DFT results

1. CH3CHNCH3* → CH3CNCH3* + H* on Al/Rh-terminated RhAl(110): r2SCAN+rVV10//rev-vdW-DF2 (remark: not checked against measurements) reaction energy (each species adsorbed separately) -0.61 eV
2. Sc2C3 [I-43d]: rev-vdW-DF2 (remark: not checked against measurements; has imaginary modes) energy of formation -0.39 eV per atom
3. layer of adsorbed OH on aluminum-terminated Al3Ti (110), surface cell area 1.4 nm²: r2SCAN+rVV10//rev-vdW-DF2 (remark: not checked against measurements; lies above a mixture of thinner and denser layers in rev-vdW-DF2) mean formation energy per adsorbate (2.1 per nm², against H2O(g) and H2(g)) -1.42 eV, mean formation energy per adsorbate (4.3 per nm², against H2O(g) and H2(g)) -1.42 eV
4. amorphous Si3N4 surface with 4.3 NH2 nm⁻² and 4.3 NH nm⁻², reaction Ru(C6H6)(chd) → Ru(C6H6)* + chd (Ru(C6H6)(chd) = (benzene)(1,3-cyclohexadiene)ruthenium) at a full inhibitor layer of acetylacetone (enol) (bound by Hacac + NH2* → C5H7O2* + NH3; 3.4 per nm²), less one molecule per cell,, 1.16 nm² supercell: HSE06-D3(BJ)//r2SCAN+rVV10 (remark: not checked against measurements; from a constrained structure, not a true saddle; its edge-sharing tetrahedra may be unusually reactive; one patch of a glass that a learned potential made; the slab has a lower form; the true top may be higher) transition-state energy (relative to the separated reactants) 2.96 eV, activation barrier (from the adsorbed state) 3.60 eV, shift of the transition-state energy by the inhibitor (inhibited less uninhibited surface, each at its best site) 1.29 eV
5. F interstitial in amorphous In-Ga-Zn-O (In:Ga:Zn = 2:3:1), at a site where it rests at charge -1 as a fluoride ion, with F bonded to In at 2.21 Å, In at 2.23 Å, In at 2.44 Å, In at 2.46 Å, Fermi level at the conduction band minimum, against ½F2: HISS (remark: a learned potential made the glass; not checked against measurements; one site in one model) formation energy (charge -1) -3.50 eV
6. an O vacancy in amorphous In-Ga oxide (In:Ga = 1:5), 180-atom sample no. 4, Fermi level at the conduction band minimum, against ½O2: HISS (remark: a learned potential made the glass; not checked against measurements; corrected for the glass's own relaxation) formation energy at the most stable site (charge +2) 3.86 eV
7. amorphous Al2O3 surface with an OH density of 7.2 nm⁻², reaction O-H* + SiCl4 → O-SiCl3* + HCl, 1.11 nm² supercell: r2SCAN+rVV10 (remark: one patch of a glass that a learned potential made; other bonds change too; the slab has a lower form) length of the new Si-O bond in the product 1.56 Å
8. zinc-blende AlAs, nearest-neighbor H_i–Vac_As pair, energetically preferred configuration in each charge state: HSE06 hybrid DFT (remark: it may have changed its form; not checked against measurements) change in formation energy at -2% biaxial strain in the (001) plane in the most favourable orientation (charge +2, Fermi level at the valence band top) 53 meV
9. 3C-SiC (F-43m) with Ga on 3.7% of the Si sites (1.8×10²¹ cm⁻³), periodic array of neutral dopants, at the undoped r2SCAN lattice, no spin-orbit coupling: r2SCAN meta-GGA (remark: not checked against measurements) Fermi level below the valence band edge (undoped host with as many holes in jellium) 0.179 eV
10. amorphous InGaZnO4 generated with a cooling rate of 3 K/ps, O atom (bonded to 1 In, 1 Ga and 1 Zn; 3.80 Å from the defect) at interstitial H (charge -1; as a hydroxyl; nearest metals Zn at 2.5 Å, Zn at 2.6 Å, Ga at 2.7 Å, Zn at 2.8 Å and Ga at 3.2 Å): LAK on r2SCAN geometries (remark: such values missed their lab check; a learned potential made the glass; metals trap two of the electrons, and in HSE06 such forms are almost never as stable as charge +1; includes a lasting rearrangement of the glass) quadrupole coupling C_Q of ¹⁷O 4.13 MHz
11. Si(110), with one H on each top Si atom, after replacing 0.8 H per nm² by F, 1.25 nm² cell: rev-vdW-DF2//r2SCAN+rVV10 (remark: r2SCAN+rVV10 missed its lab check on level shifts) shift of the vacuum level from the unmodified surface (against the potential deep in the slab) 0.14 eV
12. quartz (SiO2) [P3221], Vac_Si, N↑ − N↓ equivalent to 0 μB at q = 0 and 1 μB at q = -1, higher-lying local minimum at q = 0: DD-r2SCAN (remark: may be a broken-symmetry spin state; one charge is never the lowest (negative U); other motions may carry the capture; one vibration describes it poorly; the carrier changes its orbital on the way; such barriers missed their lab check, and real ones can be far lower) Marcus capture barrier (electron capture at charge 0) 1.31 eV
13. reaction Ir(acac)3* → Ir(CH3C(O)CC(CH3)O)(acac)2* + H* on Ir(111) precovered with 23.6 B per nm², 1.61 nm² cell, acac: acetylacetonate: RPBE//rev-vdW-DF2 (remark: the search may have missed a lower arrangement of the layer) activation barrier from the adsorbed reactant 1.19 eV, energy of the transition state relative to the gas-phase reactant 1.23 eV
14. hexagonal Ru [P63/mmc], non-close-packed step running along [1-100] on the (0001) surface, vicinal (11-28), 5.4 Å terraces, step height 1 ML, no reconstruction, avg. of 2 alternating steps: DFT (PBEsol) lowering of the step energy by relaxation (per period) 187 meV, number of missing neighbours per period (within 3.15 Å, beyond the terraces') 4, step period 4.65 Å, step height 2.12 Å
15. Mo(110)-(2×1)-O (0.5 ML, threefold hollow sites), reaction Ru(dmbd)(CO)3 → C9H9O3Ru* + H* (by C-H scission, on the surface's metal atoms; Ru(dmbd)(CO)3 = tricarbonyl(2,3-dimethylbutadiene)ruthenium), 1.12 nm² supercell: rev-vdW-DF2//r2SCAN+rVV10 (remark: r2SCAN+rVV10 missed its lab check on barriers) transition-state energy (relative to the separated reactants) -0.13 eV
16. bilayer of PtSSe (S-Pt-Se from the bottom) on H-MoTe2 with its upper layer shifted 5/12 of the cell's long diagonal from AbA AcB stacking, sites lettered from the bottom, anions in capitals, strained to a common lattice, AbA BaC is at 1/3: r2SCAN+rVV10 (remark: not checked against measurements) energy relative to AbA BaC stacking 11.77 meV per unit cell, interlayer spacing between the facing atomic planes 3.285 Å, electrostatic potential step (vacuum above minus below) 428.7 mV